Calculated properties

DFT (r2SCAN) predicts that Ga3AlP3Sb (Amm2) has a volume of 22.3 Å3/atom.
DFT (PBEsol) predicts that ScPdGa (P-6m2) has a room-temperature resistivity of 50.7 μΩ cm.